First-principles data

compound	space group	system	theory	remark	result
ordered Hf<sub>0.5</sub>Zr<sub>0.5</sub>O<sub>2</sub>	Pc	silicon-on-hafnium substitution neighboring a tungsten-on-hafnium substitution (Si<sub>Hf</sub>–W<sub>Hf</sub>), polar orthorhombic phase, Hf and Zr in alternate (001) planes, charge +1, spin 1/2, about C1 symmetry, nucleus: Zr with 7 O at 2.05 to 2.26 Å, 3.38 Å from the atom with the most spin	PBEsol on HSE06 geometries	-	net unpaired spin inside the atomic Voronoi polyhedron 0.010 electrons
amorphous Ga-Zn oxide (Ga:Zn = 1:5)	-	O atom (bonded to 4 Zn at 1.93 to 2.10 Å), defect-free, quenched sample 3	r²SCAN	such values missed their lab check; a learned potential made the glass	NQCC C_Q for ¹⁷O -2.30 MHz; EFG asymmetry parameter η 0.53
the reaction TiF4* → TiF3* + F* on Al-terminated γ-TiAl(110) precovered with 6.6 C2H5 per nm²	-	1.37 nm² cell	harmonic transition-state theory on RPBE//rev-vdW-DF2	the surface itself rearranges; the layer rearranges into a higher form than its reference, and a lower one may exist; may include a further rebuilding of the surface; any barrier to entering the layer is left out; may be too fast, as any rise to the separated fragments isn't counted	log₁₀ of the reaction probability per gas-surface collision at 300 °C, without blocking by the layer -19.8
SiCl2 adsorbed on Co/Si-terminated CoSi(100) precovered with 10.2 O per nm²	-	1.17 nm² cell	optB88-vdW//rev-vdW-DF2	the same calculation in rev-vdW-DF2 missed its lab check on clean surfaces; the surface itself rearranges; the layer rearranges into a lower form than its reference; may include a further rebuilding of the surface	chemisorption or physisorption energy (negative if bound) -2.28 eV; change in adsorbate binding energy from the clean surface (positive = weakened, negative = strengthened) 0.01 eV